Computed values

formula & functional & remark & nearest surface Al distance from adsorbate C [Å] & max. C-C bond length (adsorbate) [Å] \\
\hline
CCCCC adsorbed on the Al-terminated θ-CuAl2(001) surface & rev-vdW-DF2 & the surface itself rearranges & 2.01 & 1.33 \\